Calculated properties

Pt2Mo-type VNi2 in Immm, (001) surface, 15.0 Å film by PET-OMat-S (machine-learned potential) -> surface energy 2.52 J/m2
HgZnS2 in P3m1, (11-20) surface, 5.9 Å film by PBEsol -> surface energy 0.29 J/m2